DFT results

compound	space group	case	theory	remark	result
indium gallium zinc oxide (ZnInGaO4)	R3m	Sc incorporated on the Zn sublattice (Sc(Zn)), ordered model, q = +1	PBEsol	-	Sc–O interatomic distance (3 closest O neighbours) 2.01 Å; spring constant along the Sc–O axis for each of the 3 nearest O atoms 8.8 eV/Å²; Sc–O distance (4th nearest O atom) 2.01 Å; bond-stretching force constant k between Sc and its 4th closest O atom 7.7 eV/Å²; Sc–O distance (5th nearest O atom) 2.31 Å; bond-stretching force constant k between Sc and its 5th closest O atom 0.5 eV/Å²
Si(100)-(2×1) with every dimer capped by one OH and one H, the OH groups aligned on one side of the row	-	C atom (bonded to 3 H and C; one of 3 alike) of intact adsorbed AlEt3, at a coverage of 0.85/nm²	HSE06 ΔSCF on r²SCAN+rVV10 geometries	its lab check passed, but had no case like this	carbon 1s ionisation energy referred to the adsorbate-free surface's vacuum level after calibration against a single measured line 288.59 eV